DFT results

crystal & space group & system & method & remark & result \\
\hline
GaAs & - & arsenic-on-gallium antisite defect adjacent to a gallium vacancy defect (As_Ga–v_Ga), charge 0, spin 1/2, about C1 symmetry, nucleus: As with 3 Ga at 2.41 to 2.45 Å, 3.67 Å from the atom with the most spin & r²SCAN on HSE06 geometries & probably depends on the cell's size; the isotropic part lacks core polarization; in a test radical the isotropic part was over 25% off the all-electron value & isotropic ⁷⁵As hyperfine coupling a 118 MHz; axial ⁷⁵As hyperfine coupling b (A∥ = a + 2b) 18.3 MHz \\
MoP & P-6m2 & Cl migration by the interstitial mechanism, on the way Cl takes a site of P and pushes that atom out, at the highest saddle for diffusion along [001], Cl next to 4 Mo and 2 P, host P displaced off the lattice sites & DFT (r2SCAN) & - & Bader charge of Cl -0.67 e; Bader volume of Cl 14.6 Å³ \\
α-cristobalite SiO2(101) with a single-silanol surface concentration of 4.9 × 10¹⁴ cm⁻² & - & reaction B-O-H* + Ti(OMe)4 → B-O-Ti(OMe)3* + MeOH (next cycle's ligand exchange; following O-H* + BCl3 → O-BCl2* + HCl and then O-BCl2* + H2O → O-BCl(OH)* + HCl and then O-BCl(OH)* + H2O → O-B(OH)2* + HCl; the grafted B is bonded to one O of the surface), 1.63 nm² cell & HSE06-D3(BJ)//r²SCAN+rVV10 & - & lowest unoccupied level of the slab (after the step, with any gaseous product gone, relative to vacuum) -2.01 eV \\
bare AlN(10-10) surface & - & ordered monolayer of the amine C8H19N (R-NH2 → RNH2*, R = octyl), 4.32 molecules per nm², 2 per cell & rev-vdW-DF2 & this kind of calculation missed its lab check; such tilts were far too large; protons moved, so the layer isn't quite the equation's product & mean tilt of the tails from the surface normal 39 degrees \\
interstitial N at the coincidence interface of Si-terminated CoSi2(111) with Ru(0001) & - & most stable interstitial site, one solute atom per 0.86 nm², matched at 7:13 surface cells, rotated by 5.2°, Ru strained by 2% and 2% & DFT (r2SCAN) & not checked against measurements; an idealized interface, with no sites tried inside the Ru; it has slipped into the other material's first layer & segregation energy from its most stable form, which pushes one Co off its site into an interstice, in bulk CoSi2 (negative if bound) -0.62 eV \\
Ru(C2H5)Cp(CO)2* → Ru(C2H4)Cp(CO)2* + H* on Ru(0001) precovered with 7.5 CO per nm² & - & 1.59 nm² cell & r²SCAN+rVV10//rev-vdW-DF2 & the same calculation in rev-vdW-DF2 missed its lab check on clean surfaces' barriers & activation barrier from the adsorbed reactant 0.95 eV; energy of the transition state relative to the gas-phase reactant -1.98 eV; energy of the transition state less that on the clean surface, both relative to the gas 0.62 eV \\
hydrolytic cleavage of the silicon–oxygen bond of the SiO2 model compound SiF3-OSi(OH)F2 by H2O in an aqueous medium & - & 3 further explicit waters, in pure water, associative path & ωB97M-V/C-PCM//B3LYP-D4 & this method missed its lab check & Gibbs energy of the product complex relative to the separated reactants (25 °C) 5.4 kJ/mol \\
F/Si(100) at a coverage of 13.5 atoms/nm² (starting from the clean p(2×2) buckled-dimer surface) & - & one impact of a neutral 35 eV Ar atom, incident along the normal, on a line that passes 0.72 Å from F 1.0 Å above the top and 1.81 Å from Si 0.2 Å below the top, slab at 0 K & r²SCAN molecular dynamics & one trajectory, not a mean & kinetic energy of the atoms that stay (at the run's end, after 473 fs) 8.76 eV; gain in potential energy (at the run's end, after 473 fs) 14.12 eV; energy carried off by the damping that stands for the surrounding solid (at the run's end, after 473 fs) 10.42 eV \\
dangling-bond C adatom (hollow site, Si3 backbonds) near SiO2/4H-SiC on the polar faces, model 3 & - & 0.5 Å into the amorphous SiO2 from interface 1, the Si face, (0001), of 4H-SiC against SiO2, total charge 0, reaction: C-H → H in one of that atom's back bonds & HISS + transition-state theory with a kT/h prefactor & one path at one site in one model; the same calculation in HSE06 missed its lab check & log10 of the zero-point-corrected forward rate per second (at 125 °C) -41.2; log10 of the zero-point-corrected forward rate per second (at 400 °C) -18.9; log10 of the zero-point-corrected reverse rate per second (at 125 °C) 9.3; log10 of the zero-point-corrected reverse rate per second (at 400 °C) 11.0 \\
bare Cu(100) & - & C atom (bonded to H, 2 C and Ru; one of 4 alike) of intact adsorbed Ru(EtCp)2, coverage 0.99 per nm² & RPBE ΔSCF on r²SCAN+rVV10 geometries & not checked against measurements; partly dissociated, with a bond stretched by over 18%; a charge-transfer final state, so the main line may lie higher & core-level C 1s binding-energy shift (relative to C bonded to H, 2 C and Ru in gaseous Ru(EtCp)2, a mean over 4 such atoms, after adding the adsorbate-free surface's work function) -0.54 eV \\
a shorted capacitor of tetragonal (P4mm) BaTiO3 (001) between VN(001) electrodes & - & 16 cation planes thick, ending in TiO2 below and BaO above, rock-salt VN strained to fit the film, abrupt single-domain model, polarized away from the top interface, at the interface that the polarization points toward & r²SCAN+rVV10 & not checked against measurements & areal density of contacts from the film's Ti to the electrode's V 25.4 per nm²; shortest length of contacts from the film's Ti to the electrode's V 2.74 Å; mean length of contacts from the film's Ti to the electrode's V 2.79 Å; areal density of contacts from the film's Ba to the electrode's V 12.7 per nm²; shortest length of contacts from the film's Ba to the electrode's V 4.37 Å; mean length of contacts from the film's Ba to the electrode's V 4.37 Å \\
bare CoSi2(111), ending in a Si-Co-Si trilayer & - & ordered monolayer of the thiol C6H6S (R-SH → RS* + ½ H2, R = phenyl), 3.28 molecules per nm², 2 per cell & rev-vdW-DF2 & this kind of calculation missed its lab check & monolayer thickness (from the uncoated surface's top atom to the molecules', not counting H) 4.5 Å \\